amorphous InGaZnO4 of low density (5.24 g/cm³), Zn atom (bonded to 5 O; to 4 O without the defect; 3.97 Å from the defect) at an O vacancy holding one H (charge -1; as H on metal; the missing O was bonded to 1 In, 2 Ga and 1 Zn; nearest metals Zn at 1.6 Å, In at 2.0 Å, Ga at 2.3 Å, In at 3.2 Å and Ga at 3.4 Å); r2SCAN (remark: not checked against measurements; a learned potential made the glass; it may ionize in a larger cell; metals trap two of the electrons, and in HSE06 such forms are almost never as stable as charge +1; without the cell's charged background, about 0.2 eV higher per unit of positive charge; with the core hole its sign may differ); initial-state chemical shift of the Zn 1s binding energy from its mean in the defect-free film -0.35 eV; change in the atom's initial-state Zn 1s binding energy on introducing the defect -0.28 eV